{"formula": "Mg2Cu3Ga", "sg": "R-3m", "case": "(01-12) surface plane", "xc": "DFT (r2SCAN)", "surface energy [J/m²]": 1.4}
{"formula": "Ti3O3N2", "sg": "Cmcm", "case": "(023) surface plane", "xc": "DFT (r2SCAN)", "surface energy [J/m²]": 1.1}
{"formula": "TlVMoO6", "sg": "P-1", "case": "(001) surface plane", "xc": "DFT (PBEsol)", "surface energy [J/m²]": 0.1}
{"formula": "Sc4Ag3Ga", "sg": "P4/mmm", "case": "(101) surface", "xc": "DFT (r2SCAN)", "surface energy [J/m²]": 1.4}
{"formula": "GdIn6GaSe20", "sg": "P1", "case": "(001) surface plane", "xc": "r²SCAN+rVV10", "surface energy [J/m²]": 0.2}
{"formula": "Zn2ScAlO5", "sg": "P63/mmc", "case": "(11-20) surface plane", "xc": "DFT (r2SCAN)", "surface energy [J/m²]": 1.4}
{"formula": "Nb4N5", "sg": "I4/m", "case": "(001) surface", "xc": "DFT (r2SCAN)", "surface energy [J/m²]": 1.3}
{"formula": "Hf5CuSn3", "sg": "P63/mcm", "case": "(10-10) surface plane", "xc": "DFT (r2SCAN)", "surface energy [J/m²]": 1.5}
{"formula": "Ba3CuAg", "sg": "C2/m", "case": "(40-1) surface", "xc": "r²SCAN+rVV10", "surface energy [J/m²]": 0.5}
{"formula": "Nb2MoGe2", "sg": "P4/mbm", "case": "(111) surface", "xc": "DFT (r2SCAN)", "surface energy [J/m²]": 1.7}
{"formula": "Mo2GeC", "sg": "P63/mmc", "case": "(10-12) surface plane", "xc": "DFT (r2SCAN)", "surface energy [J/m²]": 1.7}
{"formula": "AgPd7O12", "sg": "P2/m", "case": "(11-2) surface plane", "xc": "DFT (r2SCAN)", "surface energy [J/m²]": 1.3}
{"formula": "Ge4TeSe3", "sg": "R3m", "case": "(10-14) surface plane", "xc": "r²SCAN+rVV10", "surface energy [J/m²]": 0.3}
{"formula": "IrBi2", "sg": "P21/c", "case": "(100) surface plane", "xc": "DFT (r2SCAN)", "surface energy [J/m²]": 0.8}
{"formula": "Pt17Ge9", "sg": "Cm", "case": "(110) surface plane", "xc": "DFT (r2SCAN)", "remark": "perhaps lowered by a distortion", "surface energy [J/m²]": 1.2}
{"formula": "Ga4RhN5", "sg": "P-4m2", "case": "(100) surface plane", "xc": "DFT (r2SCAN)", "surface energy [J/m²]": 1.8}
{"formula": "Ni4GaSi7", "sg": "P-43m", "case": "(211) surface plane, nonmagnetic calculation", "xc": "DFT (PBEsol)", "surface energy [J/m²]": 1.6}
{"formula": "Hf2GaN", "sg": "P63/mmc", "case": "(10-11) surface plane", "xc": "DFT (r2SCAN)", "surface energy [J/m²]": 1.8}
{"formula": "Ni2Ga2Al", "sg": "P-3m1", "case": "(0001) surface plane, nonmagnetic calculation", "xc": "DFT (PBEsol)", "surface energy [J/m²]": 1.6}
{"formula": "MgCu3", "sg": "Pm-3m", "case": "(100) surface plane", "xc": "DFT (r2SCAN)", "surface energy [J/m²]": 1.3}
{"formula": "rock-salt calcium selenide", "case": "(100) surface plane", "xc": "r²SCAN+rVV10", "surface energy [J/m²]": 0.6}
{"formula": "tungstic oxide", "sg": "Pbcm", "case": "(010) surface plane", "xc": "DFT (r2SCAN)", "surface energy [J/m²]": 1.1}
{"formula": "Zn12As7Te2", "sg": "C2/m", "case": "(100) surface plane", "xc": "DFT (r2SCAN)", "remark": "perhaps lowered by a distortion", "surface energy [J/m²]": 0.5}
{"formula": "TaNbN2", "sg": "Pmm2", "case": "(001) surface plane", "xc": "DFT (r2SCAN)", "surface energy [J/m²]": 2.8}
{"formula": "Zr2BeAl3", "sg": "R-3m", "case": "(02-21) surface plane", "xc": "DFT (r2SCAN)", "surface energy [J/m²]": 1.9}
{"formula": "GaTeI", "sg": "P21/c", "case": "(101) surface plane", "xc": "r²SCAN+D4", "surface energy [J/m²]": 0.2}
{"formula": "ZrTaIr2GeSb", "sg": "P-4m2", "case": "(102) surface plane", "xc": "DFT (r2SCAN)", "remark": "may be polar", "surface energy [J/m²]": 2.1}
{"formula": "YNi3P3", "sg": "I4/mmm", "case": "(105) surface plane, nonmagnetic calculation", "xc": "DFT (PBEsol)", "surface energy [J/m²]": 1.3}
{"formula": "ditantalum nitride", "sg": "P-3m1", "case": "(0001) surface plane", "xc": "DFT (r2SCAN)", "surface energy [J/m²]": 2.4}
{"formula": "YCuTe2", "sg": "P3m1", "case": "(01-12) surface plane", "xc": "r²SCAN+rVV10", "surface energy [J/m²]": 0.5}
{"formula": "Ca3SnO", "sg": "R-3m", "case": "(10-14) surface plane", "xc": "DFT (r2SCAN)", "surface energy [J/m²]": 1.0}
{"formula": "Ag2Ga2Te3Se", "sg": "C2", "case": "(30-1) surface plane", "xc": "r²SCAN+rVV10", "surface energy [J/m²]": 0.4}